Ba2Au (space group C2/m); r2SCAN+rVV10; density of states at the Fermi level 0.76 per eV per atom
Sr8AgIn2 (space group C2/m); DFT (r2SCAN); density of states at the Fermi level 0.52 per eV per atom
La3CoGa2 (space group C2/c); DFT (r2SCAN); density of states at the Fermi level 0.77 per eV per atom
Ba6AgP (space group P-31c); DFT (r2SCAN); density of states at the Fermi level 0.65 per eV per atom
BaSr2Ga2 (space group Cmc2_1); r2SCAN+rVV10; density of states at the Fermi level 0.55 per eV per atom
La7AgMn8O23 (space group Pm); r2SCAN+U; density of states at the Fermi level 0.094 per eV per atom
Bi2MnTeO8 (space group C2/m); r2SCAN+U; density of states at the Fermi level 0.13 per eV per atom
FeCoSi (space group P-3m1); DFT (r2SCAN); density of states at the Fermi level 0.21 per eV per atom